Cu$_{2}$HgSSiTe$_{3}$ (Cm, #8) / the study of doping limits (r2SCAN+rVV10, against HSE06's band edges) / n-type doping limit below the conduction-band bottom: 0.37 eV / p-type doping limit above the valence-band top: -0.24 eV / higher doping limit: 0.37 eV
Ir$_{2}$La$_{4}$Te (R-3m, #166) / r2SCAN+D4 / barrier to sliding: 4.23 meV/Å² / barrier to sliding, at the harder gap if there are two: 4.23 meV/Å²